In-Ga-O in the amorphous phase (In:Ga at. ratio 1:5), Ga atom (bonded to 5 O; 2.75 Å from the defect) at an O vacancy (charge 0; the missing O was bonded to 3 Ga; nearest metals Ga at 1.4 Å, Ga at 1.7 Å, Ga at 2.8 Å, Ga at 3.1 Å and Ga at 3.3 Å) | HSE06 on r²SCAN geometries (remark: such values missed their lab check; a learned potential made the glass; includes a lasting rearrangement of the glass) | ⁷¹Ga quadrupolar coupling constant C_Q 9.7 MHz
amorphous Ga2O3, Ga atom (bonded to 5 O; 2.99 Å from the defect) at an O vacancy with one H 2.9 Å away (charge -1; as H on metal; the missing O was bonded to 3 Ga; the metals nearest to the vacant site are Ga at 1.3 Å, Ga at 1.6 Å, Ga at 2.6 Å, Ga at 3.5 Å and Ga at 3.5 Å) | r2SCAN meta-GGA (remark: such values missed their lab check; a learned potential made the glass; metals trap two of the electrons) | ⁷¹Ga quadrupolar coupling constant C_Q 36.0 MHz | quadrupole asymmetry parameter η 0.38
amorphous Ga-Zn oxide (Ga:Zn = 1:1), Ga atom (bonded to 4 O; 2.42 Å from the defect) at an O vacancy (charge +2; the missing O was bonded to 2 Ga and 1 Zn; nearest metals Zn at 1.8 Å, Ga at 2.0 Å, Ga at 2.4 Å, Ga at 3.0 Å and Zn at 3.2 Å) | LAK on r²SCAN geometries (remark: such values missed their lab check; a learned potential made the glass; the sign means little, as η is near 1) | ⁷¹Ga quadrupolar coupling constant C_Q 22.8 MHz
Ga-Zn-O in the amorphous phase (Ga:Zn at. ratio 5:1), Ga atom (bonded to 5 O; to 4 O without the defect; 3.84 Å from the defect) at an O vacancy (charge +2; the missing O was bonded to 3 Ga; nearest metals Ga at 1.8 Å, Ga at 1.9 Å, Ga at 2.6 Å, Ga at 3.2 Å and Ga at 3.3 Å) | HSE06 on r²SCAN geometries (remark: such values missed their lab check; a learned potential made the glass; includes a lasting rearrangement of the glass) | ⁷¹Ga quadrupolar coupling constant C_Q 29.0 MHz